Calculated properties

When CoIrSb2 (P-3m1) is calculated with DFT (r2SCAN), the unsigned on-site spin magnetic moment (Co, w/ SOC) is 0.75 Bohr magnetons.